Simulation summary

[SOGGA11] palladium cobalt copper oxide Pd₄CoCu₃O₈ (R3̄m, #166): DOS near E_F (about ±0.4 eV) = 0.737 states/eV per atom, spin polarization P close to the Fermi level = -4.51 %, highest spin magnetic moment among all atomic sites = 0.299 μB
[GGA-PBEsol] Mg₃RhCu₂ intermetallic (P3̄m1, #164): DOS near E_F (about ±0.4 eV) = 0.410 states/eV per atom